## orthorhombic Ge1 Si1 in Pmna
DFT-PBEsol results
theoretical energy gap: 0.38 eV
expt.: Si0.5Ge0.5 (alloy, amorphous): optical gap = 1.45 eV (film, hydrogenated a-Si,Ge:H, about 50 at.% Ge, glow discharge, Tauc plot)